Calculated properties

NiAs-type aluminium phosphide (P63/mmc, no. 194) by OFR2 => density of states N(E) averaged over approximately EF ± 0.2 eV 0.153 states/eV per atom, mean Fermi velocity ⟨vF⟩ 6.043 10⁵ m/s
TlIn3H4S4 (P1, no. 1) by vdW-DF-cx (remark: doubtful: it includes the strain energy of another functional's geometry) => ΔHf -0.31 eV atom⁻¹